DFT results

harmonic transition-state theory on rev-vdW-DF2 predicts that the O-transfer step from adsorbed HCO to the Ru(10-11) surface, HCO* → CH* + O* (remark: this method missed its lab check on barriers) has a log10 of the forward rate coefficient in s⁻¹ at 200 °C of 7.3, a log10 of the forward rate coefficient in s⁻¹ at 300 °C of 8.3, a log10 of the forward rate coefficient in s⁻¹ at 400 °C of 9.1 and a log10 of the reverse rate constant in s⁻¹ at 300 °C, per site at unit coverages of -3.7. harmonic transition-state theory on rev-vdW-DF2 gives the elementary step CH3OH* + Br* → CH3O* + HBr* on Mo(110) (remark: this method missed its lab check on barriers) a common logarithm of the rate constant of the forward reaction in s⁻¹ per site, at 200 °C and unit coverages of 0.1, a common logarithm of the rate constant of the forward reaction in s⁻¹ per site, at 300 °C and unit coverages of 2.3, a common logarithm of the rate constant of the forward reaction in s⁻¹ per site, at 400 °C and unit coverages of 3.8 and a log10 of the reverse rate constant in s⁻¹ at 300 °C, per site at unit coverages of 10.0.